formula & symmetry & system & functional & result \\
\hline
Sn₂GeSeTe₂ & P3̄m1 & - & PBEsol & lattice constant a 4.254 Å; lattice parameter c 10.58 Å; calculated density 6.453 g/cm3; nearest-neighbor distance averaged over all atoms 2.975 Å; minimum first-shell distance around Ge 2.968 Å; first-shell Ge bond distance (max.) 2.968 Å \\
wurtzite GaAs & P63mc & +3.6% uniaxial strain along [11-20] & Tersoff (force field) & E_strained − E_unstrained 8.272 meV atom⁻¹; stress along the uniaxial loading direction (positive for tension) 3.150 GPa \\
Cd₅SeTe₄ & I4/mmm & ε_[110] = +2%, uniaxial & PBEsol & DOS within ~0.2 eV of E_F 0.444 states/eV per atom; E_strained − E_unstrained 2.534 meV atom⁻¹; stress along the uniaxial loading direction (positive for tension) 1.548 GPa \\
CoMoSi & P6̄2m & uniaxial [112̄0] strain of +1.5%, laterally clamped & r2SCAN & DOS within ~0.2 eV of E_F 0.946 states/eV per atom \\